Within GGA-PBEsol, TaPd [P4/nmm] is found to have a mean surface energy of the equilibrium morphology of 2.43 J/m^2, a percentage area of the main crystallographic form in the equilibrium habit of 29 %, an equilibrium morphology flatness of 1.13, an equilibrium crystal shape (ECS) elongation of 1, an equilibrium morphology sphericity of 0.95 and a formation energy of a 5 nm nanoparticle of -0.070 eV per atom. Within r2SCAN meta-GGA, ZrCu₆Si₂ [P-3m1] is found to have a mean surface energy of the equilibrium morphology of 1.655 J/m^2, a percentage area of the main crystallographic form in the equilibrium habit of 43 %, an equilibrium morphology flatness of 1.1, an equilibrium crystal shape (ECS) elongation of 1, an equilibrium morphology sphericity of 0.95 and a formation energy of a 5 nm nanoparticle of -0.091 eV per atom. Fe₅Ni₄ [I4/mmm] was studied in r2SCAN meta-GGA, where its mean surface energy of the equilibrium morphology equals 2.46 J/m^2, its percentage area of the main crystallographic form in the equilibrium habit equals 44 %, its equilibrium morphology flatness equals 1, its equilibrium crystal shape (ECS) elongation equals 1.02, its equilibrium morphology sphericity equals 0.95 and its formation energy of a 5 nm nanoparticle equals 0.131 eV per atom. Within r2SCAN meta-GGA, Sc₅Zr₅Ga₆ [Amm2] is found to have a mean surface energy of the equilibrium morphology of 1.56 J/m^2, an equilibrium morphology flatness of 1.051, an equilibrium crystal shape (ECS) elongation of 1.03, an equilibrium morphology sphericity of 0.96 and a formation energy of a 5 nm nanoparticle of -0.310 eV per atom. La3Mg3Ru2 [P4/mmm] was studied in r²SCAN+rVV10, where its mean surface energy of the equilibrium morphology equals 0.928 J/m^2, its percentage area of the main crystallographic form in the equilibrium habit equals 23 %, its equilibrium morphology flatness equals 1.06, its equilibrium crystal shape (ECS) elongation equals 1, its equilibrium morphology sphericity equals 0.96 and its formation energy of a 5 nm nanoparticle equals 0.068 eV per atom. Nb₂Se₂S [P2₁/m] was studied in r²SCAN+D4, where its mean surface energy of the equilibrium morphology equals 0.44 J/m^2, its percentage area of the main crystallographic form in the equilibrium habit equals 57 %, its equilibrium morphology flatness equals 2.63, its equilibrium crystal shape (ECS) elongation equals 1.01, its equilibrium morphology sphericity equals 0.73 and its formation energy of a 5 nm nanoparticle equals -0.984 eV per atom. Within r2SCAN meta-GGA, pseudobrookite-type Sc₂TiO₅ is found to have a mean surface energy of the equilibrium morphology of 0.98 J/m^2, a percentage area of the main crystallographic form in the equilibrium habit of 46 %, an equilibrium morphology flatness of 1.186, an equilibrium crystal shape (ECS) elongation of 1.05, an equilibrium morphology sphericity of 0.87 and a formation energy of a 5 nm nanoparticle of -3.551 eV per atom. Within r2SCAN meta-GGA, Zr₂ZnN [P6₃/mmc] (remark: with most of the surface rearranged) is found to have a mean surface energy of the equilibrium morphology of 1.61 J/m^2, a percentage area of the main crystallographic form in the equilibrium habit of 33 %, an equilibrium morphology flatness of 1, an equilibrium crystal shape (ECS) elongation of 1.25, an equilibrium morphology sphericity of 0.94 and a formation energy of a 5 nm nanoparticle of -0.855 eV per atom.